PBEsol predicts that ordered Hg₀.₄Mg₀.₆S₀.₂Te₀.₄Se₀.₄ in Pm, no. 6 has an energy relative to the composition-weighted average of Hg₂Mg₃SSe₄ and Hg₂Mg₃STe₄ in their R3m forms of 8.705 meV atom⁻¹.
HSE06 predicts that Hg2Mg3STe3Se in Pm (remark: doubtful: it includes the strain energy of another functional's geometry) has an energy relative to the composition-weighted average of Hg₂Mg₃SSe₄ and Hg₂Mg₃STe₄ in their R3m forms of -0.957 meV atom⁻¹.